Simulation summary

AM05 gives Mg2Ga5 (I4/mmm) a N(E) within ~0.4 eV of EF of 0.261 states/eV per atom.

r²SCAN+D3(BJ) predicts that a (001)-oriented cubic CaZrF6 surface (12.8-Å-thick slab) has a surface energy of 0.4 J/m².

HSE06 hybrid DFT gives Zr substituting for Hf in HfCuSn (P63mc) (1 in 12) a substitutional energy of -0.4 eV.

HSE06 hybrid DFT gives TiTe4 (P4/mcc) a formation energy per atom of -0.5 eV/atom.

DD-RSH-CAM gives Ca substituting for Lu in fergusonite LuNbO4 (C2/c) (1 in 4) a calculated maximum gap around the Fermi energy of 4.649 eV, a calculated energy gap between occupied and unoccupied states of 1.234 eV, a total magnetization of the cell of 1 Bohr magnetons and a maximum site-projected spin moment of 0.412 Bohr magnetons.

TASK gives a sheet of P2WO8 (P-3m1) (1 layer) a VBM depth below vacuum of 10.4 eV.

PBEsol+SOC gives oxygen at the fluorine position (O_F) in KAgF4 (I4/mcm) (12.5% O-doped) a total magnetization of the cell of 0.998 Bohr magnetons, a maximum site-projected spin moment of 0.737 Bohr magnetons and a maximum on-site orbital magnetic moment (absolute value) of 0.021 Bohr magnetons.

HSE06 hybrid DFT gives Te substituting for Se in Mg2CdHgSe4 (I-42m) (1 in 16) a calculated maximum gap around the Fermi energy of 1.807 eV and a calculated energy gap between occupied and unoccupied states of 1.807 eV.

HISS predicts that the (100) surface of La4Cu2O (I4/mmm) (12.3 Å film) has a N(E) within ~0.2 eV of EF of 0.706 states/eV per atom.

vdW-DF gives CaLaInGa (F-43m) a N(E) within ~0.2 eV of EF of 0.756 states/eV per atom and a Fermi velocity averaged over the Fermi surface of 4.859 10⁵ m/s.

r2SCAN meta-GGA gives ordered Sn0.3125Ge0.6875 (P-4m2) a unit cell dimension a of 4.220 Å and a c-axis lattice parameter of 23.87 Å.

HSE06 hybrid DFT predicts that the (001) surface of ZrNbO4 (C2/m) (6.4 Å film) (remark: doubtful: a missing or small moment may come from starting with too little spin, or none) has a vacuum work function of 1.9 eV.